Simulation summary

According to DFT-r2SCAN, the Al–In complex (AlHf–InHf) in monoclinic HfO2 (charge state -2) (remark: such values missed their lab check) has an initial-state O 1s binding-energy shift from the perfect crystal (one atom 3.1 Å from the defect's centre, the lower in value of 2 sorts there) of -0.68 eV, an initial-state O 1s binding-energy shift from the perfect crystal (one atom 3.1 Å from the defect's centre, the higher in value of 2 sorts there) of -0.58 eV, an initial-state O 1s binding-energy shift from the perfect crystal (one atom 3.3 Å from the defect's centre) of -1.16 eV, an initial-state O 1s binding-energy shift from the perfect crystal (one atom 3.4 Å from the defect's centre) of -0.63 eV, an initial-state O 1s binding-energy shift from the perfect crystal (one atom 3.9 Å from the defect's centre, the lower in value of 2 sorts there) of -0.70 eV and an initial-state O 1s binding-energy shift from the perfect crystal (one atom 3.9 Å from the defect's centre, the higher in value of 2 sorts there) of -0.46 eV. At the DFT-r2SCAN level, Bi replacing Hf (BiHf) in HfO4Si (space group I4_1/amd, tetragonal) (charge state -1) (remark: such values missed their lab check) shows an initial-state O 1s binding-energy shift from the perfect crystal (mean over 4 atoms 2.3 Å from the defect's centre) of -0.68 eV and an initial-state O 1s binding-energy shift from the perfect crystal (mean over 4 atoms 2.4 Å from the defect's centre) of -0.57 eV. According to DFT-r2SCAN, the Sr–H complex (Sr_Hf–H_i) in ordered Hf0.5Zr0.5O2 (space group Pc, monoclinic) (polar orthorhombic, layer-by-layer Hf/Zr ordering on (001), defect charge -1) (remark: such values missed their lab check) has an initial-state O 1s binding-energy shift from the perfect crystal (one atom 3.1 Å from the defect's centre) of -0.17 eV, an initial-state O 1s binding-energy shift from the perfect crystal (one atom 3.2 Å from the defect's centre) of -0.15 eV, an initial-state O 1s binding-energy shift from the perfect crystal (one atom 3.5 Å from the defect's centre, the 3rd highest in value of 3 sorts there) of -0.56 eV, an initial-state O 1s binding-energy shift from the perfect crystal (one atom 3.5 Å from the defect's centre, the 2nd highest in value of 3 sorts there) of -0.43 eV and an initial-state O 1s binding-energy shift from the perfect crystal (one atom 3.5 Å from the defect's centre, the highest in value of 3 sorts there) of -0.15 eV.